First-principles data

We ran DFT-r2SCAN on monoclinic Rb$_{3}$RhClF$_{5}$ (space group Cm) and found that its formation energy is -2.43 eV per atom.
When trigonal MgPb$_{3}$Sn$_{2}$Se$_{6}$ (magnesium lead tin selenide) (space group P3m1) (uniaxial [11$\bar{2}$0] strain of +2%) is calculated with DFT-r2SCAN, the mean ε$_{trans}$ is -0.619 %.